According to r2SCAN meta-GGA, C3Ge2Sn5 in P3m1 has an E_f of 0.70 eV atom⁻¹.
At the DFT (PBEsol) level, Cs2KMoBrCl5 in I4mm shows a net spin moment of 0.30 μB per atom.
According to r2SCAN+D3(BJ)-ATM, AsCaCuF in P4/nmm has an E_f of -1.94 eV atom⁻¹.
According to r2SCAN meta-GGA, infinite-layer CaCuO2 ([001], [100] shear strain component = +5.4%) has a density of electronic states g(E) within roughly 0.2 eV on either side of the Fermi level of 0.173 states/eV per atom, an avg. Fermi velocity v_F of 6.796 10⁵ m/s, an E_strained − E_unstrained of 4.359 meV per atom and a σ_shear of 2.238 GPa.
According to r2SCAN meta-GGA, PdNiSi in P4/nmm has an average volume per atom of 12.6 Å³ per atom.
According to OFR2, WNi4 in I4/m has a density of electronic states g(E) within roughly 0.2 eV on either side of the Fermi level of 0.929 states/eV per atom.
According to r2SCAN+rVV10, AlB2N3 in C2/m (pressure: 1.5 GPa) has a calculated band gap E_g of 3.30 eV.
According to PET-OMat-S (machine-learned potential), Al6AsN2P3 in Cm has a lowest zone-centre optic mode frequency (negative when imaginary) of 111.4 cm-1.
According to DFT (PBEsol), Cd2Sn3VZn in C2/m (remark: not the ground state) has a density of electronic states g(E) within roughly 0.2 eV on either side of the Fermi level of 0.631 states/eV per atom, a spin polarization ratio near the Fermi energy of 20.33 % and a maximum site-projected spin moment of 1.516 Bohr magnetons.
According to DFT (PBEsol), Al2CuInO4 in P-6m2 (-0.75% axial strain in the [11-20] direction) has a mean transverse normal strain of 0.137 %.
At the DFT (PBEsol) level, La4MgSr in P4/mmm shows a density of 5.258 g cm⁻³, an average nearest-neighbor distance ⟨d_NN⟩ of 3.521 Å, an a of 3.730 Å, a lattice parameter c of 15.15 Å and a ⟨d⟩ from the La site to its 13 NNs of 3.729 Å.
According to SevenNet-l3i5 (machine-learned potential), Co4NNi4 in I4/mmm (+1.2% axial strain in the [001] direction) has an E_strained − E_unstrained of 1.230 meV per atom and an axial stress under uniaxial loading (tensile positive) of 3.231 GPa.
At the r2SCAN meta-GGA level, Rb3NbO4 in I-42m (+4.5% biaxial strain in the (100) plane, other dimensions held) (remark: doubtful) shows a harmonic mean of the directional hole effective masses of 4.845 m_0.
According to DFT-LDA, BMoW in P4/mbm has an E_f of -0.33 eV atom⁻¹.
According to LAK, Ge5Si2 in R3m (pressure: 4.5 GPa) has an average electron effective mass of 0.28 m_0.
At the HSE06 hybrid DFT level, AlRu12Si3 in P4/mmm shows an average volume per atom of 13.1 Å³ per atom.
At the N12-SX level, SSe2 in P1 (-3.6% biaxial strain parallel to (001)) shows an average electron effective mass of 0.45 m_0.
According to MGGAC, face-centered cubic krypton has an average electron effective mass of 0.50 m_0. Measurements on it find an electron mass of 0.5 m_e (solid, from Wannier series of methyl iodide impurity, impurity absorption spectra).
At the rev-vdW-DF2 level, GaBiSe2Te in P3m1 shows an average volume per atom of 27.1 Å³ per atom.
At the rVV10 level, thiourea (CH4N2S) phase VI in Pnma (pressure: 1.5 GPa) shows a harmonic mean of the directional hole effective masses of 1.838 m_0.
At the r2SCAN meta-GGA level, Co8MoNbRu4W2 in I4mm (pressure: 7.5 GPa) shows an average volume per atom of 12.1 Å³ per atom.
According to DFT (PBEsol), spinel magnesium orthogermanate has an E_f of -2.45 eV atom⁻¹.
According to DFT (PBEsol), AlAsC2Hf4 in P-6m2 has an average volume per atom of 15.9 Å³ per atom.
According to vdW-DF2, H2ILa in R-3m has an average volume per atom of 22.6 Å³ per atom.